Simulation summary

With r²SCAN+rVV10, we obtain for Na₃Ga₃SiSe₈ (space group #89) a G of 15 GPa and a Young's modulus of 38 GPa. Calculations on Cu₂HgTeI₂ (space group #144) with r²SCAN+rVV10 yield a G of 12 GPa and a Young's modulus of 33 GPa. Calculations on Fe3Pt (space group P4/mmm) with r2SCAN meta-GGA yield a G of 71 GPa and a Young's modulus of 191 GPa. Calculations on Ag2BeSnSe4 (space group I-4) with r²SCAN+rVV10 yield a G of 16 GPa and a Young's modulus of 43 GPa. Calculations on CoTa₂F₁₂·2H₂O (space group #2) with r²SCAN+U+rVV10 yield a G of 11 GPa and a Young's modulus of 27 GPa. With r2SCAN meta-GGA, we obtain for CaCuGa (space group #62) a G of 31 GPa and a Young's modulus of 79 GPa. With DFT (PBEsol), we obtain for Nb₄Pt₄In₃Ga (space group #215) a G of 68 GPa and a Young's modulus of 179 GPa. Calculations on SnGeSi₈ (space group #82) with r²SCAN+rVV10 yield a G of 61 GPa and a Young's modulus of 149 GPa. With r2SCAN meta-GGA, we obtain for NaYSn (space group #194) a G of 28 GPa and a Young's modulus of 71 GPa. With r²SCAN+D4, we obtain for GeSi₄Br₂ (space group #164) a G of 23 GPa and a Young's modulus of 57 GPa. With r2SCAN meta-GGA, we obtain for MgZn₂BeTe₄ (space group #7) a G of 23 GPa and a Young's modulus of 60 GPa. With r2SCAN meta-GGA, we obtain for SrNb₈O₁₄ (space group #55) a G of 108 GPa and a Young's modulus of 272 GPa.